Calculated properties

Crystal, Symmetry, Case, Functional, Remark, Result
Al3N4Y, "Cm, no. 8", "F interstitial, an ordered alloy", DFT (r2SCAN), the guest may have taken a host atom's site, "nearest-neighbour F–Al distance, charge state +2 1.94 Å; nearest-neighbour F–Al distance, charge state +1 1.95 Å"
CuAu-ordered AlAs2Ga, -, "substitutional F impurity at the As site, an ordered alloy", hybrid DFT (HSE06), -, "nearest-neighbour F–Al distance, charge state +2 1.89 Å; distance of the F atom from the lattice site, charge +2 0.94 Å; nearest-neighbour F–Al distance, charge state 0 1.87 Å; distance of the F atom from the lattice site, charge 0 1.30 Å; nearest-neighbour F–Al distance, charge state -2 1.77 Å; distance of the F atom from the lattice site, charge -2 1.39 Å"